DFT results

formula  symmetry  case  theory  remark  result
Ta3VRu2  Cmmm  -  DFT (r2SCAN)  -  elastic shear modulus 96 GPa; modulus of elasticity in tension 256 GPa
Cu4HfTe4  P-43m, No. 215  -  r2SCAN+rVV10  -  magnetic moment 0.00 μB per atom
Mg14FeVO16  Pmmm, No. 47  -  Boltzmann equation in r2SCAN+U  without scattering by spins  lattice thermal conductivity anisotropy κ_max/κ_min at 300 K (r2SCAN+U, BTE) 1.21; smallest principal value of the r2SCAN+U lattice thermal conductivity tensor at 300 K 20.4 W/m·K; Tr(κ_ph)/3 at 300 K from the phonon Boltzmann equation at the r2SCAN+U level 22.18 W/m·K
CoSi4  I4/mmm, No. 139  -  DFT (r2SCAN)  -  crystallographic density D_x 4.08 g cm⁻³; signed distance to the hull of all other phases (positive above) 131 meV per atom; DOS at the Fermi level 0.22 per eV per atom
NdBiO2Br2  P4/nmm, No. 129  -  hybrid DFT (HSE06)  4f levels left out  theoretical band-gap energy 3.19 eV
Bi2Mg4O9  P-3c1, No. 165  -  hybrid DFT (HSE06)  -  theoretical minimum direct energy gap 3.03 eV; crystallographic density D_x 6.40 g cm⁻³; signed distance to the hull of all other phases (positive above) 20 meV per atom
marokite (CaMn2O4)  -  -  Meep, on r2SCAN with the gap of HSE06  -  wire-grid polarizer extinction ratio at 248 nm 13.1 dB; transmittance of the wire-grid polariser at a wavelength of 248 nm 64 %
BaGeO3  P212121  temperature: 300  hybrid DFT (HSE06)  -  lattice thermal conductivity along the most conductive direction at 300 K from the Boltzmann transport equation with HSE06 1.56 W/m·K; average isotopically pure lattice thermal conductivity at 300 K (BTE, HSE06) 1.27 W/m·K; fraction of the scattering of heat-carrying phonons arising from four-phonon (4ph) processes in an HSE06 Boltzmann transport calculation at 300 K 15.9 %; phonon MFP at 50% of cumulative κ_L at 300 K from the HSE06 Boltzmann transport equation 12.1 nm; aa component of the lattice thermal conductivity tensor at 300 K (phonon Boltzmann equation, DFT-HSE06) 1.56 W/m·K; lattice contribution to the thermal conductivity along b at 300 K (Boltzmann transport, HSE06 hybrid functional) 1.22 W/m·K
Fe7Ni3  P4/mmm  (100) surface  DFT (r2SCAN)  -  specific surface energy 2.55 J m-2
alpha-magnesium pyrovanadate  -  -  Meep, on r2SCAN with the gap of HSE06  -  wire-grid polarizer extinction ratio at 193 nm 33.4 dB; transmittance of the wire-grid polariser at a wavelength of 193 nm 30 %
Zr4CN3  R-3m, No. 166  -  r2SCAN, with independent particles  -  imaginary refractive index k of the film at 248 nm 1.30; film refractive index at 248 nm 2.80
ZnHfN2  P3m1, No. 156  -  DFT (r2SCAN)  -  phononic thermal conductivity κ_ph parallel to the crystallographic a axis at 300 K from the BTE at the r2SCAN level 9.46 W/m·K; lattice thermal conductivity along the b axis at 300 K (BTE, r2SCAN) 9.46 W/m·K; lattice contribution to the c-axis thermal conductivity at 300 K from Boltzmann transport theory at the r2SCAN level 6.99 W/m·K; κ-weighted median phonon MFP (r2SCAN, BTE, 300 K) 32.6 nm; lattice contribution to the thermal conductivity at 300 K (directional average, single isotope per element, r2SCAN + BTE) 8.75 W/m·K; four-phonon (4ph) share of scattering among the phonons responsible for heat transport at 300 K from the Peierls–Boltzmann equation in r2SCAN 9.1 %
Na3TeF  Pm-3m  (110) surface  DFT (r2SCAN)  may be polar  specific surface energy 1.08 J m-2
PdSi64(110)  P-43m, No. 215  -  DFT (r2SCAN)  may be polar  specific surface energy 1.64 J m-2
GdCo2In  Pmma, No. 51  -  r2SCAN+DMFT at 600 K with a fixed double counting  -  sensitivity of the electrical resistivity to a factor-of-ten decrease in the assumed scattering rate 43 %; electronic thermal conductivity κ_e in the paramagnetic state at 600 K from DMFT 18.8 W/m·K
wurtzite cadmium monosulfide  P63mc, No. 186  temperature: 600, bands: hse06, carriers: electrons, doping: 19  AMSET without the carriers' screening of phonons (r2SCAN's bands fitted to HSE06's, with spin-orbit coupling)  -  AMSET-calculated electron mobility μ_e at 600 K 82 cm²/(V s); AMSET-calculated n-type mobility at 600 K along the axis with the second-highest mobility 81 cm²/(V s); POP share of the total electron scattering rate at 600 K (pure crystal) 94 %; electron POP scattering rate at 600 K (undoped crystal) 105.5 per ps; electron mobility at n = 10¹⁹ cm⁻³ and 600 K (AMSET) 63 cm²/(V s); σ (AMSET, n_e = 10¹⁹ cm⁻³, T = 600 K) 101 S/cm
CaNiIn2  Cmcm  -  r2SCAN+rVV10  -  magnetic moment 0.00 μB per atom
(CH3NH3)2ZnCl4  Cmce, No. 64  -  HSE06+D3  -  magnetic moment 0.00 μB per atom
YRhSn  P-62m, No. 189  -  DFT (PBEsol)  -  bulk resistivity at room temperature 58.4 micro-ohm cm
Zr6N  P-31m, No. 162  -  DFT (r2SCAN)  -  mean atomic volume 20.7 Å^3/atom
Zr5Ge3  P63/mcm, No. 193  -  DFT (r2SCAN)  -  magnetic moment 0.00 μB per atom
ScMnGe  P-62m, No. 189  -  r2SCAN+rVV10  -  formation energy from the elements -0.70 eV atom⁻¹
defect chalcopyrite zinc gallium telluride  -  temperature: 300, grain: 20  Boltzmann equation in PET-MAD, on a structure that the potential relaxed and DFT didn't  -  coherence (tunnelling) conductivity normalised to total κ_L at 300 K (BTE, MLIP force constants) 0.68 %; four-phonon scattering rate normalized to the total rate for heat-carrying phonons at 300 K (BTE with MLP force constants) 7.5 %; mean free path above which phonons carry half of the heat at 300 K (Boltzmann transport, machine-learned potential) 100.2 nm; lattice thermal conductivity κ_a at 300 K (Boltzmann transport, ML potential) 5.79 W/m·K; lattice contribution to the thermal conductivity along b at 300 K (Boltzmann transport, ML interatomic potential) 5.79 W/m·K; κ_L,c(300 K) from MLIP + phonon BTE 6.80 W/m·K
RbAlSiO4  Pna21  -  DFT (r2SCAN)  -  high-frequency dielectric constant ε_∞ (r2SCAN) 2.39